DFT results

r2SCAN+rVV10 predicts that Cs1 Mn1 P1 (P4/nmm, tetragonal) (calculated at 300 K) has a lattice thermal conductivity along the a axis within a single 100 nm grain of 3.5 W/(m K), a κL ∥ b (within one 100 nm grain) of 3.5 W/(m K) and a phonon thermal conductivity in the c direction inside one 100 nm grain of 0.84 W/(m K).